1. Al₄Ga₃ZnCa₂ (P4̄m2, #115): HSE06 (remark: doubtful) density of states within about 0.4 eV of the Fermi level 0.188 states/eV per atom
2. NbHf₄CN₄ (Cm, #8), neutral niobium-on-hafnium antisite (site 4 of 4), vs. pure elements, 30 atoms/cell: HSE06 (remark: doubtful: it includes the strain energy of another functional's geometry) formation energy 1.01 eV
3. IrRuY₄ (C2/c, #15), gold-on-iridium substitution, 1 in every 4 substituted: r²SCAN+SOC density of states within about 0.4 eV of the Fermi level 0.811 states/eV per atom
4. AgNCO (P2₁/m, #11), tellurium-on-silver substitution, 1 in every 8 substituted: TASK net spin moment of the cell 0.999 μB, largest spin moment on one atom 0.462 μB
5. TaTlSe₃ (Pnma, #62), (010) slab, d_slab = 5.4 Å: PBEsol electron affinity 4.93 eV
6. Ba₄SbBiO (I4mm, #107): PBEsol electron effective mass 0.16 m_e
7. Cs2PSe5 (P-1), neutral Cs vacancy (8-fold site), 32-atom cell, from the pure elements: PBEsol formation energy 3.53 eV
8. Hg₂As₃Br (C2/c, #15), (100) slab, d_slab = 8.0 Å: HSE06 ionization potential 5.60 eV
9. AuBaO₂ (P6₃/mmc, #194), (112̄0) slab, d_slab = 10.5 Å: r²SCAN (remark: doubtful: a missing or small moment may come from starting with too little spin, or none) density of states within about 0.2 eV of the Fermi level 1.639 states/eV per atom
10. Ni₂Ti₄P₃ (Amm2, #38), (010) slab, d_slab = 5.4 Å: PBEsol surface energy 2.50 J/m2
11. Ga₃FeMg₂ (Cmcm, #63), (110) slab, d_slab = 9.0 Å: PBEsol density of states within about 0.2 eV of the Fermi level 0.439 states/eV per atom, spin polarisation near the Fermi level -19.22 %, largest spin moment on one atom 1.764 μB
12. In4PAs3 (R-3m), (10-10) surface, 3.4 Å film: HSE06 work function 4.50 eV
13. Ga₅In₂P₃Sb₄ (Cm, #8), oxygen-on-phosphorus substitution (next to 4 In), 1 in every 9 substituted: r²SCAN+D4 (remark: doubtful) net spin moment of the cell 0.000 μB, largest spin moment on one atom 0.000 μB
14. CaO (calcium oxide): HSE06 longitudinal speed of sound in a polycrystal 8.115 km/s, transverse speed of sound in a polycrystal 4.887 km/s, elastic Debye temperature 670.7 K [experiment: longitudinal speed of sound 8.094 km/s (300 K, isotropic average from elastic moduli), transverse speed of sound 4.932 km/s (rock salt, 298 K, Hill average of single-crystal constants, ultrasonic pulse), Debye temperature 671 K (300 K, from elastic constants)]
15. HfLi₂Br₆ (P3̄1m, #162): TM calculated band gap 3.42 eV
16. Al₅P₃As₂ (Cm, #8), (010) slab, d_slab = 3.9 Å: PBEsol electron affinity 3.84 eV
17. Ir₃ZrY₂ (P6₃/mmc, #194), (101̄0) slab, d_slab = 14.6 Å: HSEsol calculated band gap 0.00 eV
18. Nb₂TaSi₂Ge₄ (P1, #1): PET-OMAD-S (machine-learned potential) volume 15.4 Å³/atom
19. ScSb₃Se₃Te₃ (Cm, #8), neutral missing tellurium atom (site 1 of 3), simulation box of 30 atoms: HSE06+D3 mean outward shift of the defect site's first shell of neighbours -0.126 Å, largest shift of a host atom 0.389 Å
20. AlCu₁₁ (P6̄2m, #189): PBEsol volume 11.5 Å³/atom
21. RhIr₂La₄ (C2/m, #12): r²SCAN+D3(BJ) volume 28.0 Å³/atom
22. Mn2HfWO8 (Cmmm), (010) surface, 3.5 Å film: HSEsol (remark: not the ground state) calculated band gap 2.69 eV
23. CV₂ (P3̄m1, #164): HSE12+SOC density of states within about 0.4 eV of the Fermi level 0.200 states/eV per atom
24. D022 titanium trialuminide (I4/mmm, #139), copper-on-aluminum substitution (site 1 of 2), 1 in every 27 substituted: r²SCAN lattice constant a 3.825 Å, lattice constant c 8.525 Å, mean distance from the doped site to its 12 nearest neighbours 2.790 Å, change in volume per atom -0.375 %